First-principles data

wurtzite ZnO with Ca on 8.33% of the cation sites, (0001) film at 0% biaxial strain, one quasi-random Zn44Ca4O48 cell, single domain; DFT (PBEsol) (remark: the same calculation in r2SCAN+rVV10 missed its lab check); out-of-plane d33,f of a substrate-clamped film 7.53 pm/V
aqueous cleavage of the Ti-N bond of Ti(OOH)(OH)2-NHTi(OH)3 (a cluster model of titanium nitride in peroxide) by HCl, 3 additional explicit water molecules, 1 M preassociated etchant, incoming ligand binds to the metal first; PBE0-D3(BJ)/SMD//B3LYP-D4 (remark: this method missed its lab check; the change with temperature is unreliable; the metal has fewer neighbors than in many solids, so may react far more easily than its film; the metal may hold too few waters; ωB97M-V's barriers on metals are below measured ones; forms with a further bridge, which can be much lower, were left out); log10(k_Eyring/s⁻¹) per bond at 80 °C with 1 mol/L pre-associated etchant 6.6
Ni(CH2CHCH) adsorbed on Al/Ni-terminated NiAl(110) precovered with 6.4 Al(CH3) per nm², 0.94 nm² cell; r2SCAN+rVV10//rev-vdW-DF2 (remark: the same calculation in rev-vdW-DF2 missed its lab check on clean surfaces; the layer rearranges into a higher form than its reference, and a lower one may exist; an adsorbed state may be short-lived); formation energy referenced to solid Ni and gas-phase CH₄ and H₂ 4.82 eV; adsorption energy difference from the bare surface (positive if weaker) 0.60 eV
Si-I, Zn on a lattice site adjacent to Ga on a lattice site, charge 0, spin 1/2, about Cs symmetry, nucleus: Si with 4 Si at 2.36 to 2.37 Å, 3.82 Å from the atom with the most spin, mean of 2 alike; r2SCAN on HSE06 geometries (remark: probably depends on the cell's size); N↑ − N↓ in the atom's Voronoi cell 0.017 electrons
TiN(001)/a-ZrO₂/TiN(001) MIM structure with 5.2 added oxygen atoms per nm², Zr atom (bonded to 8 O at 2.09 to 2.67 Å; bonded to the added O; 3.7 Å into the amorphous ZrO2 from the electrode's outer plane) at interstitial O (1.9 Å into the amorphous ZrO2 from the electrode's outer plane) in a stack; PBEsol ΔSCF on r2SCAN geometries (remark: atoms' shifts narrowly missed their lab check; one small model of the interface; includes a wider rearrangement of the stack; the shift's zero is unsure by a few tenths of an eV); ΔE_B(Zr 3d) relative to the mean E_B 3 to 5.5 Å from the metal in amorphous ZrO₂ without the defect 0.18 eV; initial-state term of ΔE_B(Zr 3d) relative to the mean E_B at 3–5.5 Å from the metal in defect-free amorphous ZrO₂ 0.31 eV; final-state component of the Zr 3d CLS vs. the mean line in defect-free a-ZrO₂ at 3–5.5 Å from the metal -0.13 eV
the aqueous oxidation of the Ge-Si bond of GeF3-SiH3 (a cluster model of SiGe) by H2O2, 3 further explicit waters, etchant at 1 mol/L, multistep oxidation; LC-ωPBE-D3(BJ)/SMD//B3LYP-D4 (remark: this method missed its lab check; another path, with a much lower barrier, may be taken instead; ωB97M-V's barriers for Ge and SiGe are far above those from measured etch rates); maximum Gibbs energy rise from the reactants or any minimum to a later transition state at 25 °C 76.4 kJ/mol; log₁₀(k_TST/s⁻¹) per bond (25 °C, [etchant] = 1 M) -0.6
hexagonal close-packed Ru, Cd on a lattice site; DFT (r2SCAN) (remark: the same calculation in PBEsol missed its lab check); relaxation volume 4.9 Å^3; slope of the defect formation energy versus biaxial strain in the (001) plane (tensile positive) -105 meV/%; formation energy change per unit tensile strain under [100] uniaxial stress -39 meV/%
Sb occupying a Si site at the coincidence-site-lattice Σ5 (310)[001] symmetric tilt boundary in fluorite NiSi₂, Γ = 1/0.92 atoms/nm²; RPBE (remark: not checked against measurements; the fracture surfaces are metastable; the cut leaves faces that lie above the crystal's plain ones); ΔW_sep per solute atom (Rice-Wang), solute at the most stable site of either fracture surface, negative for embrittlement -1.48 eV